With LAK on r2SCAN geometries, we obtain for an In atom (neighbours O at 2.05, 2.11, 2.16, 2.18, 2.24 and 2.36 Å; nearest metal Zn at 2.98 Å; 4.3 Å from the defect) at interstitial H (charge 0; as H on metal; nearest metals Zn at 1.8 Å, Zn at 1.8 Å, Zn at 3.4 Å, Zn at 3.4 Å and Ga at 3.5 Å) in InGaZnO4 in a low-density amorphous state at 5.53 g/cm³ (remark: a learned potential made the glass; the isotropic part lacks core polarization; this form is never the stable one in HSE06) an isotropic ¹¹⁵In hyperfine coupling of -21.8 MHz, a principal ¹¹⁵In hyperfine value (smallest in size) of -18.8 MHz, a principal ¹¹⁵In hyperfine value (middle in size) of -23.0 MHz and a principal ¹¹⁵In hyperfine value (largest in size) of -23.5 MHz.